[DFT (r2SCAN)] TiV2Au in No. 40: resistivity times mean free path along worst axis = 21.7 ×10⁻¹⁶ Ω m²
[DFT (r2SCAN)] SrAuSn2 in No. 11: resistivity times mean free path along worst axis = 62.2 ×10⁻¹⁶ Ω m²
[DFT (r2SCAN)] LaAuZn11 in No. 12: resistivity times mean free path along worst axis = 21.3 ×10⁻¹⁶ Ω m²
[DFT (r2SCAN)] Hf3TaC2As2 in No. 156: resistivity times mean free path along worst axis = 27.5 ×10⁻¹⁶ Ω m²